Compound  Symmetry  System  Method  Remark  Result
orthorhombic V<sub>3</sub>B<sub>4</sub>  Immm  (015) facet  r2SCAN meta-GGA  -  surface energy 3.3 J/m²
tetragonal Ti<sub>5</sub>Au<sub>4</sub>  I4/mmm  -  r2SCAN meta-GGA  -  largest atomic moment 1.32 μB; magnetisation 0.00 T; size of the spin polarisation at Fermi level 0.00 %; lead of parallel spins over the best other order -169 meV per magnetic atom
cubic Co<sub>2</sub>Sc<sub>2</sub>O<sub>7</sub>  Fd-3m  -  r2SCAN meta-GGA  the magnetic order is undecided  largest atomic moment 0.91 μB; magnetisation 0.00 T; lead of parallel spins over the best other order -2 meV per magnetic atom
trigonal Al<sub>2</sub>TaS<sub>6</sub>  P-31m  -  r2SCAN+D4  -  bulk modulus 43 GPa
hexagonal ordered Mg<sub>0.8</sub>Cd<sub>0.2</sub>Te  P6<sub>3</sub>/mmc  -  HSE06+D3  -  calculated least direct gap 1.81 eV; calculated band gap with spin-orbit coupling 0.81 eV; density 5.62 g/cm³; energy above competing phases 29 meV/atom
pyrochlore Tm<sub>2</sub>Pt<sub>2</sub>O<sub>7</sub>  -  -  r2SCAN+rVV10  4f moments left out  net magnetic moment 0.0 μB per atom
monoclinic CdZn<sub>3</sub>SeS<sub>3</sub>  Cm  -  HSE06 hybrid DFT  -  calculated band gap 2.7 eV
rhombohedral Y<sub>4</sub>Be<sub>3</sub>O<sub>9</sub>  R3  -  HSE06 hybrid DFT  -  calculated band gap 5.8 eV
monoclinic Nd<sub>2</sub>MgGeO<sub>6</sub>  P2<sub>1</sub>/c  -  HSE06 hybrid DFT  4f moments left out  net magnetic moment 0.0 μB per atom
orthorhombic RbNbTeO<sub>6</sub>  Imma  -  r2SCAN, harmonic  -  lowest optical phonon at Γ (negative if imaginary) by r2SCAN -92 cm⁻¹; highest phonon at Γ without the LO shift by r2SCAN 905 cm⁻¹; lowest phonon among the waves that double the cell (negative if imaginary) by r2SCAN -84 cm⁻¹; most imaginary phonon (negative, or 0 if there is none) by r2SCAN -92 cm⁻¹; top of the phonon spectrum by r2SCAN 917 cm⁻¹
rhombohedral indium monoselenide  -  -  r2SCAN+rVV10  -  volume 29 Å³ per atom
triclinic NaH<sub>2</sub>S<sub>3</sub>  P1  -  HSE06 hybrid DFT  -  calculated band gap 3.4 eV